| Crystal | Space group | System | Theory | Remark | Diffusion activation energy at constant vacancy concentration [eV] |
|---|---|---|---|---|---|
| MoC | #187 | Pt diffusing by the vacancy mechanism, Mo-site substitutional–vacancy pair, vacancy also on the Mo site | RPBE on r²SCAN geometries | the same calculation in r2SCAN missed its lab check | 2.52 |
| OsAl | #221 | Ti diffusing by the vacancy mechanism, Al-site substitutional–vacancy pair, vacancy also on the Al site | RPBE on r²SCAN geometries | the same calculation in r2SCAN missed its lab check | 4.11 |
| W2C | P-31m | Ge migration by the vacancy mechanism, on W's site, paired with a vacancy of W | optB86b-vdW on r²SCAN geometries | the same calculation in r2SCAN missed its lab check | 1.81 |
| NbB₂ | #191 | Bi diffusing by the vacancy mechanism, Nb-site substitutional–vacancy pair, vacancy also on the Nb site | RPBE on r²SCAN geometries | the same calculation in r2SCAN missed its lab check | 5.28 |
| HfB₂ | #191 | Rh diffusing by the vacancy mechanism, Hf-site substitutional–vacancy pair, vacancy also on the Hf site | DFT (r2SCAN) | this method missed its lab check; may not be converged with the cell's size | 4.49 |
| NiSi₂ | #225 | Ir diffusing by the vacancy mechanism, initial configuration Ir on Si site plus V(Si), ground-state pair has Ir shifted to the Ni site | PBEsol on r²SCAN geometries | the same calculation in r2SCAN missed its lab check; may not be converged with the cell's size; an upper bound | 1.60 |
| NbAl3 | I4/mmm | Zn migration by the vacancy mechanism, on Al's site, paired with a vacancy of Al | PBEsol on r²SCAN geometries | the same calculation in r2SCAN missed its lab check | 1.15 |
| TiAlN2 | I41/amd | Cd migration by the vacancy mechanism, an ordered alloy, on N's site, paired with a vacancy of N | PBEsol on r²SCAN geometries | the same calculation in r2SCAN missed its lab check | 2.35 |
| CoSi₂ | #225 | Ir diffusing by the vacancy mechanism, initial configuration Ir on Si site plus V(Si), ground-state pair has Ir shifted to the Co site | RPBE on r²SCAN geometries | the same calculation in r2SCAN missed its lab check; an upper bound; a lower path may be missing | 1.58 |
| Ta2AlC | P63/mmc | Zn migration by the vacancy mechanism, on Al's site, paired with a vacancy of Al | RPBE on r²SCAN geometries | the same calculation in r2SCAN missed its lab check | 0.69 |
| AuAl₂ | #225 | Ca diffusing by the vacancy mechanism, Al-site substitutional–vacancy pair, vacancy also on the Al site | PBEsol on r²SCAN geometries | the same calculation in r2SCAN missed its lab check; may not be converged with the cell's size | 0.46 |
| RuTi | #221 | Cd diffusing by the vacancy mechanism, Ti-site substitutional–vacancy pair, vacancy also on the Ti site | RPBE on r²SCAN geometries | the same calculation in r2SCAN missed its lab check; may not be converged with the cell's size; an upper bound | 2.60 |
| IrAl | #221 | Li diffusing by the vacancy mechanism, Ir-site substitutional–vacancy pair, vacancy also on the Ir site | optB86b-vdW on r²SCAN geometries | the same calculation in r2SCAN missed its lab check; may not be converged with the cell's size; an upper bound | 4.47 |
| ZrSi₂ | #63 | Cd diffusing by the vacancy mechanism, Si-site substitution with a V_Si partner, c < a < b setting | PBEsol on r²SCAN geometries | the same calculation in r2SCAN missed its lab check | 1.26 |
| Ti2AlN | P63/mmc | Be migration by the vacancy mechanism, on Al's site, paired with a vacancy of Al | DFT (r2SCAN) | this method missed its lab check | 0.82 |
| TiTaN₂ | #141 | Ge diffusing by the vacancy mechanism, ordered alloy, substitutional on the N site, paired with a N vacancy | optB86b-vdW on r²SCAN geometries | the same calculation in r2SCAN missed its lab check | 2.19 |